First-principles data

## adsorbate-free Ta(110), reaction Cl* + AlMe2* → AlMe2Cl (ligand's removal by a reducing agent's fragment; following AlMe2Cl → AlMe2* + Cl*; the grafted Al is bonded to four Ta of the surface), 1.23 nm² supercell
rev-vdW-DF2//r²SCAN+rVV10 results
remark: not checked against measurements; no saddle was found; the starting surface has a lower form
activation barrier: 2.73 eV

## clean Si₀.₅Ge₀.₅(100)-p(2×2) with buckled dimers, surface Ge atom (bonded to Si and 3 Ge, and to W of the adsorbate; 1.7 Å below the adsorbate-free surface's top heavy atom) beside reacted WF6 (split into F5W (on Ge and Si) and F (on Si)), coverage 0.82 × 10¹⁴ cm⁻²
r²SCAN ΔSCF on r²SCAN+rVV10 geometries results
remark: its lab check passed, but had no case like this; one random arrangement of the alloy; a 3p hole stands in for the 3d one; other products may be lower
initial-state part of the Ge 3d5/2 shift (relative to the substrate's own line): 0.17 eV